Computed values

r2SCAN+rVV10 predicts that the removal of one surface atom as SiF4(g) on Si(100) 2×1 with each dimer OH-capped on one atom and H-capped on the other, the OH-capped atoms all on the same side of the row, and 3.4 F per nm² substituted for OH (in-plane supercell area: 1.18 nm2) (remark: not checked against measurements; an upper bound) has a removal energy (at the easiest site found, with any ligands taken from the surface) of 5.02 eV.